Computed values

With r²SCAN+rVV10, we obtain for the reaction Sn-O + HF → Sn-F + H-O of one molecule with one Sn-O bond in vitreous SnO$_{2}$ (before the molecule approaches the Sn of one SnO6 unit, at a typical 2.02 Å bond whose leaving O is shared by 3 Sn at 123° and 139° to it) (remark: a learned potential made the glass) a Bader charge on Sn at the site of attack of 2.55 e and an AIM charge on the departing oxygen atom of -1.26 e.